First-principles data

compound; case; method; remark; initial-state ΔBE(Zn 1s) vs. the Zn mean in the defect-free film [eV]; initial-state Zn 1s core-level binding energy shift relative to the same atom in the defect-free structure [eV]
low-density a-InGaZnO4 (ρ = 4.75 g/cm³); "Zn atom (bonded to 3 O; 3.21 Å from the defect) at an O vacancy (charge 0; the missing O was bonded to 1 In and 2 Ga; nearest metals Ga at 1.5 Å, In at 1.9 Å, Ga at 2.7 Å, Zn at 3.2 Å and Zn at 3.3 Å)"; r2SCAN; "not checked against measurements; a learned potential made the glass; with the core hole its sign may differ"; 0.78; -0.05